According to r2SCAN+rVV10, the reaction Si(nBu)(OH)3 → C4H11O3Si* + H* (by C-H scission; Si(nBu)(OH)3 = butyltrihydroxysilane) on clean (110) surface of tungsten (simulation cell cross-section 1.13 nm²) (remark: crowded by its periodic images) has a Bader charge on the reacting C atom in the transition state of -1.03 e and a Bader charge on the reacting H atom in the transition state of -0.17 e.
At the r2SCAN+rVV10 level, the reaction Ru(tmm)(CO)3 → Ru(tmm)(CO)2* + CO* (Ru(tmm)(CO)3 = tricarbonyl(trimethylenemethane)ruthenium) at a full inhibitor layer of 1,2,4-triazole (bound by triazole → C2H3N3*; 3.8 per nm²) on clean (0001) surface of ruthenium (simulation cell cross-section 1.57 nm²) (remark: an unconfirmed saddle; the inhibitors move aside, over an unknown barrier) shows a Bader charge on the reacting C atom in the transition state of 0.63 e.